Calculated properties

| Crystal | Symmetry | System | Theory | Remark | net spin moment [μ_B/atom] | expt. |
|---|---|---|---|---|---|---|
| orthorhombic O8 V1 Zr3 | Immm, No. 71 | (001) slab, d_slab = 6.8 Å | GGA-PBE | - | 0.08 | - |
| monoclinic Fe2 Mn1 Ni3 | P2/m, No. 10 | - | GGA-PBEsol | - | 1.46 | - |
| tetragonal As1 Fe1 Li1 | P4/nmm, No. 129 | - | r2SCAN meta-GGA | - | 0.74 | - |
| rock-salt NiO | - | - | GGA-PBEsol | not the ground state | 0.57 | - |
| cubic Al1 Co1 Ni1 Ru1 | F-43m, No. 216 | - | DFT-LDA | - | 0.41 | - |
| cubic Co | Fm-3m, No. 225 | - | DFT-LDA | - | 1.53 | saturation moment per atom 1.7 μB (close-packed cubic) |
| La4AlFe3O12 | Im-3m | - | GGA-PBE | - | 0.46 | - |
| rhombohedral Fe1 Pd1 | R-3m, No. 166 | (11-20) slab, d_slab = 6.7 Å | GGA-PBE | - | 1.66 | - |
| cubic Pt1 Si1 V1 | F-43m, No. 216 | (110) slab, d_slab = 10.3 Å | GGA-PBE | doubtful | 0.20 | - |
| monoclinic Co1 Ni4 | C2/m, No. 12 | (001) slab, d_slab = 15.7 Å | GGA-PBEsol | - | 0.86 | - |
| orthorhombic Co1 Mn1 Ni1 Pd1 | Pmm2, No. 25 | (110) slab, d_slab = 8.5 Å | r2SCAN meta-GGA | - | 1.73 | - |
| Co2 Fe3 | - | (0001) slab, thickness ≈ 8 Å, indexed as {111} in the underlying cubic cell | GGA-PBE | - | 2.31 | - |
| Cu2 Ni1 | - | (111) slab, roughly 13 Å in thickness, outermost Cu sites occupied by Pt | RPBE | - | 0.20 | - |
| Co1 Ni1 Pt1 | - | (001) slab, approximately 13 Å in thickness, {0001}-oriented with respect to the parent hexagonal axes | WC | - | 0.97 | - |
| B2 NiMn | - | (110) slab, d_slab = 8.3 Å | GGA-PBE | - | 2.19 | - |
| monoclinic Ca3 Mn1 O4 | C2/m, No. 12 | (010) slab, d_slab = 5.0 Å | PBE+U | - | 0.55 | - |
| orthorhombic B2 Co1 Fe2 Ni1 | Fmm2, No. 42 | (110) slab, d_slab = 7.1 Å | r2SCAN meta-GGA | - | 1.08 | - |
| TiVO4 | I-4m2 | - | GGA-PBEsol | - | 0.16 | - |
| tetragonal Al1 Mn2 Zn1 | P4/mmm, No. 123 | (110) slab, d_slab = 5.8 Å | GGA-PBEsol | - | 1.55 | - |
| Li2MnO2 | P-3m1 | (0001) surface, 10.5 Å film | PBEsol+U | - | 1.00 | - |
| BaSrNiWO6 | F-43m | - | r2SCAN meta-GGA | - | 0.20 | - |
| CoCu | R-3m | (11-20) surface, 6.2 Å film | GGA-PBE | - | 0.87 | - |
| monoclinic S2 Se2 V1 Zr1 | Pm, No. 6 | two-dimensional crystal, 2-layer | vdW-DF-C09 | - | 0.18 | - |
| L10 CoNi | - | (110) slab, d_slab = 5.1 Å | GGA-PBEsol | - | 1.25 | - |